Calculated properties

Electrons in Ba3Lu4O9 (R32) was studied in HSE06 + spin-orbit coupling, where its thermopower S with 1e+18 carriers/cm³ at 900 K equals -709 uV/K, its thermopower S with 1e+19 carriers/cm³ at 900 K equals -511 uV/K, its thermopower S with 1e+20 carriers/cm³ at 900 K equals -318 uV/K and its thermopower S with 1e+21 carriers/cm³ at 900 K equals -144 uV/K.
La2IrIn8 (P4/mmm) was studied in PBEsol + spin-orbit coupling, where its plasma energy ħω_p equals 4.3 eV, its r.m.s. band velocity at the Fermi level equals 0.64 ×10⁶ m/s, its ħω_ln equals 10 meV, its coupling-weighted RMS phonon energy equals 12 meV, its electron-phonon coupling constant λ times mean square phonon energy equals 52 meV² and its phonon energy at 50% of the integrated e-ph coupling strength λ equals 10 meV.
Ca₂BiCrO₆ (P2₁/m) was studied in r²SCAN+U, where its average phonon frequency of the Ca atoms equals 217 1/cm, its average phonon frequency of the Bi atoms equals 166 1/cm, its average phonon frequency of the Cr atoms equals 275 1/cm and its average phonon frequency of the O atoms equals 393 1/cm.
Electrons in fergusonite YNbO4 (C2/c) was studied in r²SCAN + spin-orbit coupling, where its thermopower S with 1e+18 carriers/cm³ at 900 K equals -808 uV/K, its thermopower S with 1e+19 carriers/cm³ at 900 K equals -610 uV/K, its thermopower S with 1e+20 carriers/cm³ at 900 K equals -412 uV/K and its thermopower S with 1e+21 carriers/cm³ at 900 K equals -217 uV/K.